Calculated properties

formula	space group	system	theory	remark	isotropic component of the ¹⁷⁷Hf hyperfine tensor [MHz]	¹⁷⁷Hf dipolar HFC A_dip (A∥ = A_iso + 2A_dip) [MHz]
monoclinic HfO2	-	point defect As_O, charge +2, spin 1/2, on the O site with 3 Hf at a mean 2.08 Å, about C1 symmetry, nucleus: Hf with 6 O at 2.04 to 2.19 Å and 1 As at 2.56 Å, 2.56 Å from the atom with the most spin	r2SCAN on HSE06 geometries	this charge is never the stable one; the isotropic part lacks core polarization	15.5	4.97
hafnon (HfSiO4)	-	V_O-N_O associate, charge +2, spin 1/2, about Cs symmetry, nucleus: Hf with 6 O at 2.04 to 2.32 Å and 1 N at 2.20 Å, 2.2 Å from the atom with the most spin	PBEsol on HSE06 geometries	the isotropic part lacks core polarization	-21.4	-1.07
ordered Hf0.5Zr0.5O2	Pc, #7	O_i-H_i associate, polar orthorhombic phase, Hf and Zr in alternate (001) planes, charge 0, spin 1/2, about C1 symmetry, nucleus: Hf with 8 O at 2.10 to 2.64 Å, 2.13 Å from the atom with the most spin	HSE06	this charge is never the stable one; the isotropic part lacks core polarization	-12.1	0.60